crystal, system, functional, remark, result
a-HfO2 between two TiN(001) contacts (5.2 extra O/nm²), Ti atom (bonded to 2 O at 1.85 to 2.20 Å and 4 N at 2.07 to 2.15 Å; bonded to the added O; in the electrode's outer plane) at O on N's site (in the electrode's outer plane) in a stack, LAK ΔSCF on r2SCAN geometries, "atoms' shifts narrowly missed their lab check; one small model of the interface; the stack has a lower, rebuilt form", "XPS binding energy of Ti 2p3/2 with respect to the Fermi level, calibrated to a single experimental line 455.63 eV; Ti 2p CLS vs. the average BE in the defect-free electrode interior 0.70 eV"
"C2 on δ-Ni2Si(100), Ni-terminated, in the b < a < c axis setting", -, r2SCAN+rVV10//rev-vdW-DF2, the same calculation in rev-vdW-DF2 missed its lab check, ΔE_form (ref. CH4(g) and H2(g)) 4.12 eV
gaseous ScCl3(PH3), name: trichloro(phosphine)scandium, ωB97M-V//ωB97X-D3(BJ), -, Sc-centred 3d character of the orbital holding the additional electron in the structurally relaxed anion 55 %; Sc-centred 4s character of the orbital holding the additional electron in the structurally relaxed anion 12 %; H-centred 1s character of the orbital holding the additional electron in the structurally relaxed anion 5 %; excess-electron orbital weight outside the occupied free-atom shells (relaxed anion) 22 %; root-mean-square radius of the excess electron's orbital at the optimized anion geometry 1.7 Å
neutral Ti atom interacting with a neutral Rh atom in vacuum, "spin treatment: unrestricted, state: lowest found", scalar-relativistic r2SCAN, -, total spin squared ⟨S²⟩ at an interatomic distance of 1.2 Å 0.79; total spin squared ⟨S²⟩ at an interatomic distance of 1.3 Å 0.76; total spin squared ⟨S²⟩ at an interatomic distance of 1.4 Å 0.76; total spin squared ⟨S²⟩ at an interatomic distance of 1.5 Å 0.76; total spin squared ⟨S²⟩ at an interatomic distance of 1.6 Å 0.88; total spin squared ⟨S²⟩ at an interatomic distance of 1.8 Å 0.84
gaseous CF3NO, name: trifluoronitrosomethane, ωB97X-D3(BJ), -, C–F bond length 1.328 Å; carbon–nitrogen distance 1.530 Å; nitrogen–oxygen distance 1.182 Å
clean (0001) facet of Ru, "reaction Ta(NtBu)(NMe2)3 → Ta(NtBu)(NMe2)2* + NMe2* (Ta(NtBu)(NMe2)3 = (tert-butylimido)tris(dimethylamido)tantalum) at a full inhibitor layer of aniline (bound by aniline → C6H6N* + ½ H2; 1.9 per nm²), less one molecule per cell,, 1.57 nm² surface unit cell", rev-vdW-DF2//r2SCAN+rVV10, not checked against measurements, "ETS − E(separated reactants) -1.19 eV; reaction barrier from the adsorbed state 1.06 eV; transition-state destabilization by the inhibitor (positive if raised), inhibited minus uninhibited surface at their respective best sites 1.72 eV; ΔE, separated reactants → adsorbed products -1.56 eV"
non-crystalline InGaZnO4, "In atom (bonded to 5 O; 3.60 Å from the defect) at an O vacancy holding two H (charge 0; as two H on metals; the missing O was bonded to 2 In, 1 Ga and 1 Zn; nearest metals Ga at 2.1 Å, In at 2.2 Å, Zn at 2.3 Å, In at 2.5 Å and Zn at 3.2 Å)", DFT (r2SCAN), "such values missed their lab check, which had only other elements; a learned potential made the glass", C_Q(¹¹⁵In) 138 MHz; electric field gradient asymmetry parameter 0.69
aqueous [Ni(C3H2O4)(H2O)4], "octahedral, triplet, ligand bound by 2 carboxyl O; ligand, in any protonation state: malonate", B3LYP-D4/C-PCM with no outer waters, -, maximum harmonic vibrational wavenumber 3826 cm^-1
HfCp(NMe2)3 adsorbed on amorphous Si3N4 with 4.3 NH2 and 4.3 NH per nm², molecularly adsorbed at 0.86 per nm², RPBE-D3//r2SCAN+rVV10, "not checked against measurements; one small patch, and a learned potential made the glass; the surface is metastable, as it has a lower form", "adsorption energy, defined as E(adsorbate/surface) − E(surface) − E(free adsorbate) -1.01 eV"
"vacancy-compensated Mg-doped Pca2₁ Hf0.5Zr0.5O2, Mg on 9.38% of cation sites and vacancies on 4.69% of O sites", "cell and ions relaxed to zero stress, single Zr15Hf14Mg3O61 SQS cell, single-domain state, 1 along the long axis, 3 along P measured from the fluorite phase", DFT-PBEsol, not checked against measurements, "piezoelectric tensor component d33 -2.1 pm/V; piezoelectric tensor component d31 4.6 pm/V; piezoelectric tensor component d32 -3.5 pm/V; piezoelectric tensor component d15 6.4 pm/V; piezoelectric tensor component d24 18.7 pm/V; effective piezoelectric coefficient d33,f of a clamped film along c -2.04 pm/V"
HCOOH adsorbed on bare Cu(111), "coverage 1.14 per nm², intact", r2SCAN+rVV10, -, net Bader charge of the adsorbate -0.05 e; work function change upon adsorption -0.72 eV
O vacancy near the amorphous HfO2/amorphous InGaZnO4 interface, "2.6 Å into the amorphous InGaZnO4 from interface 2, total charge 0, reaction: the O vacancy + H2 → 2 H on its cations", r2SCAN+rVV10, one path at one site in one model; not checked against measurements, "Ea,fwd 0.51 eV; reverse reaction barrier 1.06 eV; reaction energy -0.55 eV"